DFT results

According to DFT-PBEsol, the $\mathrm{P_{S}}$ defect in LiScS$_2$ (R$\bar{3}$m, no. 166) (site fraction 1/26) has a lattice parameter a of 3.651 Å, a c-axis lattice parameter of 17.96 Å, a ⟨d$_{NN}$⟩ (dopant site, 6-fold coordination) of 2.587 Å and a relative change in volume per atom of 0.066 %.
At the DFT-PBEsol level, a freestanding sheet of La$_2$C$_2$IBr shows a lattice parameter a of 4.064 Å, a b lattice parameter of 7.456 Å, an average nearest-neighbor distance ⟨d$_{NN}$⟩ of 2.314 Å, an out-of-plane distance between the outermost atoms of 7.089 Å and a mean nearest-neighbour distance of C of 1.323 Å.